Crystal, Symmetry, Theory, Remark, Energy of formation [eV/atom]
Pd2CuAl, P4/mmm, SevenNet-l3i5 (machine-learned potential), -, -0.62
Pt2Ta, Immm, DFT-HSE06, -, -0.90
ordered KBr0.2I0.8, I4/mmm, rSCAN, doubtful: it includes the strain energy of another functional's geometry, -1.83
Ca2MgTe2S, Immm, DFT-PBEsol, -, -1.52
half-Heusler RhScTe, -, DFT-PBEsol, -, -1.10
CuH2N, P-42_1m, r2SCAN+D3(BJ), -, 0.18
Al3MnOs2, Cmmm, AM05, doubtful: it includes the strain energy of another functional's geometry, -0.33
AlSbO4, Cmmm, RPA@r2SCAN, -, -2.36
ordered Mg0.875Zn0.125, P-6m2, BEEF-vdW, -, -0.01
BiNbO4, Cmc2_1, DFT-r2SCAN, -, -2.28
Al3AuIn2Sc3, P-62m, LDA+SOC, doubtful: it includes the strain energy of another functional's geometry, -0.58
TiAsPS6, R3, rVV10, -, -0.56
C3MoNbW, Cm, PET-OMAD-S (machine-learned potential), -, -0.27
AgNbNi, P6_3/mmc, MACE-MPA-0 (machine-learned potential), -, 0.12
NSc2Sn2Y2, I4/mmm, DFT-r2SCAN, -, -1.27
AlGa3N3Sb, P3m1, DFT-PBEsol, -, -0.35
BrFK2, R-3m, SevenNet-l3i5 (machine-learned potential), -, -2.25
PSnW2, P4mm, r2SCAN+rVV10, -, 0.07
As3Be4Na, P4/mmm, PET-MAD-S 1.6 (machine-learned potential), -, -0.30
S3SeSnTa, P3m1, r2SCAN+D3(BJ), -, -0.67
SrCoO6I, P312, RPA@r2SCAN, -, -1.38
Mg4IrCu, I422, rev-vdW-DF2, -, -0.28
Br6Ca2Pb, C2/m, revTPSS, doubtful: it includes the strain energy of another functional's geometry, -1.80
BaRaSe3Sr, C2/m, DFT-HSE06, -, -2.21
O9Pb3TiZr2, P3m1, DFT-r2SCAN, -, -2.65
Ag5GeIn, P4/mmm, DFT-r2SCAN, -, 0.08
MgTiIrGa, F-43m, DFT-r2SCAN, -, -0.66
CHf2N4, P-3m1, MACE-MPA-0 (machine-learned potential), -, -1.18
CuMoV2, Fm-3m, DFT-PBEsol, -, 0.11
CaPbTe2, R-3m, rSCAN, doubtful: it includes the strain energy of another functional's geometry, -1.18
O9Pb3SrTa2, P6_3/m, SevenNet-0 (machine-learned potential), -, -2.25
Ga2InN3Zr6, C2/m, DFT-r2SCAN, -, -1.21